First-principles data

Q: What does r2SCAN+U+rVV10 give for triclinic ferric vanadate?
A: The formation energy is -2.05 eV per atom.
In experiments on it, the formation enthalpy is -277.72 kcal/mol (298 K).

Q: What does r2SCANh give for LiLa7Ta7IO32 (space group P1)?
A: The formation energy is -3.19 eV per atom.

Q: What does r2SCAN meta-GGA give for Y6N7 (space group P4/mmm)?
A: The formation energy is -1.67 eV per atom.

Task: estimate the r2SCAN meta-GGA result for LiCuAl2S4 (space group P2_1).
Answer: formation energy -1.22 eV per atom

Q: What does r2SCAN meta-GGA give for LaGd (space group P6_3/mmc)?
A: The formation energy is -0.01 eV per atom.

Q: What does r2SCAN meta-GGA give for Mn2FeGaAl2 (space group C2/m)?
A: The formation energy is -0.26 eV per atom.

Q: What does r2SCAN+rVV10 give for RaSmCdPSe2 (space group Pnma)?
A: The formation energy is -1.50 eV per atom.

Q: What does r2SCAN meta-GGA give for Ru4Ge3 (space group I-43d)?
A: The formation energy is 0.10 eV per atom.

Q: What does r2SCAN+rVV10 give for Cs6NaPb5Br18 (space group P-1)?
A: The formation energy is -1.48 eV per atom.

Q: What does r2SCAN meta-GGA give for SrLa12Sn2MoO24 (space group P-1)?
A: The formation energy is -3.23 eV per atom.

Task: estimate the r2SCAN meta-GGA result for tricopper arsenide (space group P6_3/mmc).
Answer: formation energy 0.06 eV per atom
In the lab, Cu3As (phase not stated) shows a formation enthalpy of -2.8 kcal/mol (298 K).

Q: What does r2SCAN meta-GGA give for Hf2CN (space group R-3m)?
A: The formation energy is -1.56 eV per atom.

Q: What does r2SCAN meta-GGA give for NaCaBiWO6 (space group R3)?
A: The formation energy is -2.27 eV per atom.

Task: estimate the r2SCAN+rVV10 result for SnV2I6 (space group P-31m).
Answer: formation energy -0.68 eV per atom

Q: What does r2SCAN+U give for SrCa2N2 (space group Pbcn)?
A: The formation energy is -0.80 eV per atom.

Task: estimate the r2SCAN+rVV10 result for LiGdHg16Be2Se20 (space group P1).
Answer: formation energy -0.42 eV per atom

Task: estimate the r2SCAN meta-GGA result for Na4Hf3Ti9N16 (space group Pm).
Answer: formation energy -1.63 eV per atom

Q: What does r2SCAN meta-GGA give for NdRuO3 perovskite?
A: The formation energy is -2.37 eV per atom.

Q: What does r2SCAN meta-GGA give for CaMgZr2N4 (space group R3m)?
A: The formation energy is -1.61 eV per atom.

Q: What does r2SCAN+rVV10 give for Cs2RuRh3Sb4 (space group Cm)?
A: The formation energy is -0.51 eV per atom.

Task: estimate the r2SCAN meta-GGA result for Nb4C5 (space group Pm).
Answer: formation energy -0.29 eV per atom

Task: estimate the r2SCAN meta-GGA result for Al23SnB8N32 (space group P1).
Answer: formation energy -1.26 eV per atom

Task: estimate the HSEsol result for Rb2UBr6 (space group P2_1/c).
Answer: formation energy -1.86 eV per atom

Q: What does r2SCAN meta-GGA give for HgBe3Te4 (space group I-42m)?
A: The formation energy is -0.36 eV per atom.